Computed values

Task: estimate the transition-state theory on r2SCAN+rVV10 result for the reaction B-O + H2S → B-SH + H-O of one molecule with one B-O bond in borophosphosilicate glass (Si28B6P4O75, B:P:Si = 3:2:14) (for cleavage of one 1.36 Å bond chosen for its low final-state energy, with attack on B bound to 3 O and the leaving O bridging 1 B and 1 Si at 149°) (remark: not checked against measurements; the glass is a bond-switching model; may be several orders of magnitude too high; no tunnelling or back reaction).
Answer: log10 of the rate constant in s⁻¹ from the pre-reaction complex at 25 °C -16.6 and log10 of the reaction rate per bond in s⁻¹ at 25 °C, in equilibrium with the gas at 1 bar -19.6

Task: estimate the transition-state theory on r2SCAN+rVV10 result for the reaction Si-O + HF → Si-F + H-O of one molecule with one Si-O bond in CaMgSi2O6 (amorphous) (attack on Si with 4 O ligands, at one bond of length 1.62 Å selected for a low TS, leaving O attached to 1 Si and 2 Mg at 110° and 120° relative to the bond) (remark: not checked against measurements; a learned potential made the glass; other bonds change too; may be several orders of magnitude too high; the search is unsure in glasses with a metal; the highest of 2 saddles; includes the molecule's move from another atom, where it may react more easily; the attacked bond doesn't fully break; no tunnelling or back reaction).
Answer: log10 of the rate constant in s⁻¹ from the pre-reaction complex at 25 °C 11.5

Task: estimate the r2SCAN+rVV10 + harmonic transition-state theory on rescaled rev-vdW-DF2 geometries and vibrations result for H diffusing outward at the W(100) surface (1.2 H atoms per nm², from the lowest-energy site 2.15–4.3 Å below the surface to the lowest-energy site up to 2.15 Å below it, without tunneling) (remark: the same calculation in rev-vdW-DF2 missed its lab check).
Answer: log₁₀(k/s⁻¹) at 200 °C 9.7, log₁₀(k/s⁻¹) at 300 °C 10.3 and log₁₀(k/s⁻¹) at 400 °C 10.8

Q: What does BEEF-vdW + harmonic transition-state theory on rescaled rev-vdW-DF2 geometries and vibrations give for outward hopping of F at the Al termination of NiAl(100) (F_sub → F_ads between lowest-energy sites, starting depth ≤ 2.15 Å, weakest-bound of 3 adatoms per cell (4.5 nm⁻²), the rest coadsorbed) (remark: not checked against measurements; metastable, as a structure with another adatom moved lies lower; a lower minimum on the inner side makes the barrier from there higher; the saddle leads to a state with another adatom moved)?
A: The log₁₀(k/s⁻¹) at 200 °C is 5.5, the log₁₀(k/s⁻¹) at 300 °C is 6.8 and the log₁₀(k/s⁻¹) at 400 °C is 7.8.

Task: estimate the BEEF-vdW + harmonic transition-state theory on rescaled rev-vdW-DF2 geometries and vibrations result for outward diffusion of O at the Si/Ti-terminated TiSi(210) surface (axes b < c < a, 1.0 O atoms/nm², from its most stable site 2.15 to 4.3 Å deep to that up to 2.15 Å deep) (remark: not checked against measurements).
Answer: log₁₀(k/s⁻¹) at 200 °C 9.1, log₁₀(k/s⁻¹) at 300 °C 9.7 and log₁₀(k/s⁻¹) at 400 °C 10.2

Task: estimate the BEEF-vdW + harmonic transition-state theory on rescaled rev-vdW-DF2 geometries and vibrations result for inward diffusion of N at the Si-terminated (011) surface of RhSi in the MnP structure (lattice setting b < a < c, most weakly held atom of the N overlayer at 5.1 × 10¹⁴ atoms/cm² (4 per cell), the remaining atoms left on the surface, initial state the most stable surface site, final state the most stable site at depth ≤ 2.15 Å) (remark: not checked against measurements; metastable, as a structure with another adatom moved lies lower; the saddle leads to a state with another adatom moved).
Answer: log₁₀(k/s⁻¹) at 200 °C -4.2, log₁₀(k/s⁻¹) at 300 °C -1.2 and log₁₀(k/s⁻¹) at 400 °C 0.9

Q: What does r2SCAN+rVV10 + harmonic transition-state theory on rescaled rev-vdW-DF2 geometries and vibrations give for P diffusing outward at the Pt(111) surface (2.1 P atoms/nm², from the most stable subsurface site within 2.15 Å of the surface to the most stable surface site) (remark: not checked against measurements; the highest saddle may be that of a move along the surface)?
A: The log₁₀(k/s⁻¹) at 200 °C is 8.1, the log₁₀(k/s⁻¹) at 300 °C is 9.0 and the log₁₀(k/s⁻¹) at 400 °C is 9.6.

Task: estimate the r2SCAN+rVV10 + harmonic transition-state theory on rescaled rev-vdW-DF2 geometries and vibrations result for inward diffusion of O at the Si-terminated tetragonal MoSi2(112) surface (the most weakly bound atom of an adsorbed layer of 9.7 O atoms/nm² (8 per cell), with the others left on the surface, from its most stable site on the surface to that up to 2.15 Å deep) (remark: not checked against measurements; the layer reconstructs the surface, and other reconstructions may be lower; metastable, as a structure with another adatom moved lies lower).
Answer: log₁₀(k/s⁻¹) at 200 °C -3.1, log₁₀(k/s⁻¹) at 300 °C -0.3 and log₁₀(k/s⁻¹) at 400 °C 1.7

Task: estimate the transition-state theory on r2SCAN+rVV10 result for the reaction Si-O + HCl → Si-Cl + H-O of one molecule with one Si-O bond in normal-density SiO2 continuous random network generated by bond switching (for one 1.63 Å Si–O bond selected for low product energy, attacked Si coordinated by 4 O, leaving O by 2 Si, Si–O–Si angle 130°) (remark: not checked against measurements; the glass is a bond-switching model; may be several orders of magnitude too high; rough, as the saddle's unstable mode wasn't resolved; no tunnelling or back reaction).
Answer: log10 of the rate constant in s⁻¹ from the pre-reaction complex at 25 °C -6.6 and log10 of the reaction rate per bond in s⁻¹ at 25 °C, in equilibrium with the gas at 1 bar -8.7

Q: What does BEEF-vdW + harmonic transition-state theory on rescaled rev-vdW-DF2 geometries and vibrations give for out-diffusion of H at the ε-TaN(10-11) surface terminated by N (the weakest-bound atom of a 9.5 H atoms/nm² adlayer (8 per cell), others kept on the surface, from its most stable site 2.15–4.3 Å deep to its most stable site within 2.15 Å below the surface, tunnelling neglected) (remark: not checked against measurements)?
A: The log₁₀(k/s⁻¹) at 200 °C is -9.4, the log₁₀(k/s⁻¹) at 300 °C is -5.4 and the log₁₀(k/s⁻¹) at 400 °C is -2.6.

Q: What does rev-vdW-DF2 + harmonic transition-state theory give for N out-diffusion at the Ni/Si-terminated NiSi(010) surface (with b < a < c, N loading of 1.7 atoms/nm², from the most stable site in the first 2.15 Å beneath the surface out to the most stable surface site) (remark: not checked against measurements; a host atom moved far off its site; metastable, as a structure with a displaced host atom lies lower; a whole plane shifted sideways, so it may depend on the slab's size)?
A: The log₁₀(k/s⁻¹) at 200 °C is 12.4, the log₁₀(k/s⁻¹) at 300 °C is 12.5 and the log₁₀(k/s⁻¹) at 400 °C is 12.5.

Q: What does transition-state theory on r2SCAN+rVV10 give for the reaction Ta-O + H2S → Ta-SH + H-O of one molecule with one Ta-O bond in Ta2O5 (amorphous) (for one representative 1.9 Å Ta–O bond, attacked Ta coordinated by 6 O, leaving O by 2 Ta, Ta–O–Ta angle 141°) (remark: not checked against measurements; a learned potential made the glass; other bonds change too; may be several orders of magnitude too high; the search is unsure in glasses with a metal; the attacked bond doesn't fully break; no tunnelling or back reaction)?
A: The log10 of the rate constant in s⁻¹ from the pre-reaction complex at 25 °C is 5.4 and the log10 of the reaction rate per bond in s⁻¹ at 25 °C, in equilibrium with the gas at 1 bar is -34.0.

Task: estimate the r2SCAN+rVV10 + harmonic transition-state theory on rescaled rev-vdW-DF2 geometries and vibrations result for inward hopping of N at the Al termination of Al3Ti(110) (N areal density 1.4 nm⁻², from the energetically preferred site in the top 2.15 Å to that 2.15–5 Å below the surface) (remark: not checked against measurements).
Answer: log₁₀(k/s⁻¹) at 200 °C -5.1, log₁₀(k/s⁻¹) at 300 °C -2.0 and log₁₀(k/s⁻¹) at 400 °C 0.2

Q: What does transition-state theory on r2SCAN+rVV10 give for the reaction As-Se + NH3 → As-NH2 + H-Se of one molecule with one As-Se bond in As2Se3 (amorphous) (for cleavage of one 2.46 Å bond selected for a low transition-state energy, where the attacked As has 3 Se neighbors and the departing Se has 2 As neighbors, with an As–Se–As angle of 91°) (remark: not checked against measurements; a learned potential made the glass; may be several orders of magnitude too high; no tunnelling or back reaction)?
A: The log10 of the rate constant in s⁻¹ from the pre-reaction complex at 25 °C is -2.8 and the log10 of the reaction rate per bond in s⁻¹ at 25 °C, in equilibrium with the gas at 1 bar is -5.5.

Task: estimate the transition-state theory on r2SCAN+rVV10 result for the reaction Si-Si + H2 → Si-H + H-Si of one molecule with one Si-Si bond in a-SiO_x with x = 1.5 (simulation cell: Si44O66) (one 2.36 Å bond screened for low saddle-point energy, nearest neighbours 2 O plus 2 Si for the attacked Si and 2 O plus 2 Si for the leaving Si, whose remaining bonds lie 97°, 115° and 117° from this one) (remark: not checked against measurements; the glass is a bond-switching model; other bonds change too; may be several orders of magnitude too high; the highest of 2 saddles; no tunnelling or back reaction).
Answer: log10 of the rate constant in s⁻¹ from the pre-reaction complex at 25 °C -10.6 and log10 of the reaction rate per bond in s⁻¹ at 25 °C, in equilibrium with the gas at 1 bar -23.5

Q: What does rev-vdW-DF2 + harmonic transition-state theory give for inward hopping of B at the Si termination of NiSi2(111) (2.0 boron atoms nm⁻², surface to subsurface (depth ≤ 2.58 Å), most stable site in each region) (remark: not checked against measurements; a lower route may have been missed; rough, as the saddle is mainly a motion of other atoms; the saddle leads to a state with a displaced host atom)?
A: The log₁₀(k/s⁻¹) at 200 °C is 4.6, the log₁₀(k/s⁻¹) at 300 °C is 6.0 and the log₁₀(k/s⁻¹) at 400 °C is 7.1.

Q: What does BEEF-vdW + harmonic transition-state theory on rescaled rev-vdW-DF2 geometries and vibrations give for inward diffusion of O at the stepped Ru(10-15) surface (the most weakly bound atom of an adsorbed layer of 4.9 O atoms/nm² (5 per cell), with the others left on the surface, from its most stable site on the surface to that up to 2.15 Å deep) (remark: not checked against measurements)?
A: The log₁₀(k/s⁻¹) at 200 °C is -8.8, the log₁₀(k/s⁻¹) at 300 °C is -5.0 and the log₁₀(k/s⁻¹) at 400 °C is -2.3.

Task: estimate the RPBE + harmonic transition-state theory on rescaled rev-vdW-DF2 geometries and vibrations result for N out-diffusion at the ferromagnetic Co(0001) surface (10.5 N/nm² adlayer (5/cell), weakest-bound atom, 2.15–4.3 Å deep → subsurface ≤ 2.15 Å deep, most stable site of each range, rest on the surface) (remark: not checked against measurements).
Answer: log₁₀(k/s⁻¹) at 200 °C 0.4, log₁₀(k/s⁻¹) at 300 °C 2.6 and log₁₀(k/s⁻¹) at 400 °C 4.2

Q: What does BEEF-vdW + harmonic transition-state theory on rescaled rev-vdW-DF2 geometries and vibrations give for inward hopping of C at the Sc termination of ScSi(010) (axes c < a < b, 1.7 C atoms/nm², from its most stable site up to 2.15 Å deep to that 2.15 to 4.3 Å deep) (remark: not checked against measurements; a host atom moved far off its site)?
A: The log₁₀(k/s⁻¹) at 200 °C is -4.7, the log₁₀(k/s⁻¹) at 300 °C is -1.7 and the log₁₀(k/s⁻¹) at 400 °C is 0.4.

Task: estimate the transition-state theory on r2SCAN+rVV10 result for the reaction Si-Si + H2 → Si-H + H-Si of one molecule with one Si-Si bond in silicon-rich amorphous SiN:H containing 13 at.% hydrogen (modeled as Si52N56H16) (low-product site with a 2.37 Å Si–Si bond, target Si bound to 3 N and 1 Si, leaving Si bound to 3 N and 1 Si inclined at 98°, 98° and 117° to the bond) (remark: not checked against measurements; the glass is a bond-switching model; may be several orders of magnitude too high; the highest of 2 saddles; no tunnelling or back reaction).
Answer: log10 of the rate constant in s⁻¹ from the pre-reaction complex at 25 °C -44.1 and log10 of the reaction rate per bond in s⁻¹ at 25 °C, in equilibrium with the gas at 1 bar -48.7

Q: What does rev-vdW-DF2 + harmonic transition-state theory give for inward diffusion of P at the Pd(111) surface (1.7 P atoms/nm², from its most stable site on the surface to that up to 2.15 Å deep) (remark: not checked against measurements)?
A: The log₁₀(k/s⁻¹) at 200 °C is 1.1, the log₁₀(k/s⁻¹) at 300 °C is 3.1 and the log₁₀(k/s⁻¹) at 400 °C is 4.6.

Task: estimate the transition-state theory on r2SCAN+rVV10 result for the reaction Si-N + H2 → Si-H + H-N of one molecule with one Si-N bond in amorphous Hf2Si2O5N2 (at one 1.68 Å bond picked for a low transition state, with the attacked Si bonded to 2 O and 2 N, and the leaving N to 2 Si and 1 Hf at angles of 121° and 128° to the bond) (remark: not checked against measurements; a learned potential made the glass; other bonds change too; the search is unsure in glasses with a metal; includes the molecule's move from another atom, where it may react more easily; the attacked bond doesn't fully break; no tunnelling or back reaction).
Answer: log10 of the rate constant in s⁻¹ from the pre-reaction complex at 400 °C 3.8 and log10 of the rate constant in s⁻¹ from the pre-reaction complex at 900 °C 7.4

Task: estimate the r2SCAN+rVV10 + harmonic transition-state theory on rescaled rev-vdW-DF2 geometries and vibrations result for C out-diffusion at the Si/Ti-terminated Ti5Si3(0001) surface (2.1 × 10¹⁴ C atoms/cm², migration from the most favorable site 2.15–4.3 Å deep to the most favorable one no deeper than 2.15 Å) (remark: not checked against measurements; the slab may have a lower magnetic state).
Answer: log₁₀(k/s⁻¹) at 200 °C -25.1, log₁₀(k/s⁻¹) at 300 °C -18.4 and log₁₀(k/s⁻¹) at 400 °C -13.7

Q: What does transition-state theory on r2SCAN+rVV10 give for the reaction Ta-N + H2 → Ta-H + H-N of one molecule with one Ta-N bond in amorphous Ta3N5 (at one 2.18 Å bond picked as typical, with the attacked Ta bonded to 6 N, and the leaving N to 3 Ta at angles of 92° and 95° to the bond) (remark: not checked against measurements; a learned potential made the glass; may be several orders of magnitude too high; the search is unsure in glasses with a metal; includes the molecule's move from another atom, where it may react more easily; the attacked bond doesn't fully break; no tunnelling or back reaction)?
A: The log10 of the rate constant in s⁻¹ from the pre-reaction complex at 25 °C is 4.1.